| crystal | symmetry | case | theory | surface energy [J/m2] |
|---|---|---|---|---|
| PtNi2 | Immm | (100) surface plane, 6.7 Å film | MEAM (force field) | 2.1 |
| δ-WN | - | (11-20) surface plane, 4.3 Å film | DFT-PBEsol | 2.3 |